Calculated properties

Within r2SCAN meta-GGA, zirconium oxide (Zr4O) (space group Pm-3m, #221) is found to have a calculated E_gap of 0.0 eV.
Mo5CrGa2 (space group P-4m2) was studied in r2SCAN meta-GGA, where its magnetisation μ0M equals 0.081 T and its spin polarization P at the Fermi energy equals 19 %.
C5H3N3O2 (space group P2_1/c, #14) was studied in r2SCAN+rVV10, where its average QTAIM charge of C equals 1.03 e, its average QTAIM charge of H equals 0.43 e, its average QTAIM charge of O equals -1.24 e and its average QTAIM charge of N equals -1.32 e.
Within r2SCAN+rVV10, Y6Ge2SbTe3 (space group C2/m, #12) is found to have a CIELAB lightness of 66, a CIELAB red-green coordinate a* of 1, a CIELAB b* of 3 and a colour coordinate C* (CIELAB) of 3.
Na5CaH7 (space group Cmcm) was studied in r2SCAN shifted to the HSE06 gap, where its refractive index n along [100] at λ = 589 nm equals 1.75, its b-axis refractive index at 589 nm equals 1.74 and its real part of the refractive index for E ∥ c at 589 nm equals 1.75.
Within r2SCAN+rVV10, Ba3Sb2O (space group Pbam) is found to have a conduction-band effective mass of 0.70 m0.
C4H4N4O (space group P21/c) was studied in r2SCAN+rVV10, where its E_f equals 0.1 eV per atom.
Ti2Rh3Al intermetallic (space group P-3m1, #164) was studied in r2SCAN meta-GGA, where its minimum rhodium–aluminum bond distance d_min equals 2.55 angstrom and its minimum titanium–rhodium bond distance d_min equals 2.59 angstrom.
Within r2SCAN meta-GGA, nickel gallium germanide (Ni7GaGe2) (space group I4/mmm, #139) is found to have a mean atoms-in-molecules (AIM) basin volume for Ni of 12.0 Å3, a mean atoms-in-molecules (AIM) basin volume for Ga of 11.4 Å3 and a mean atoms-in-molecules (AIM) basin volume for Ge of 13.6 Å3.
V3ICl7 (space group P3m1) was studied in r2SCAN+U+rVV10, where its maximum spin moment within an atomic sphere equals 2.11 μ_B.
KPu(SO4)2 (space group P-1, #2) was studied in r2SCAN meta-GGA, where its magnetic moment equals 0.4 μB/atom.
Within r2SCAN meta-GGA, HgSbF6 (space group P4_2/mcm, #132) is found to have an average QTAIM charge of Hg of 0.92 e, an average QTAIM charge of Sb of 3.38 e and an average QTAIM charge of F of -0.72 e.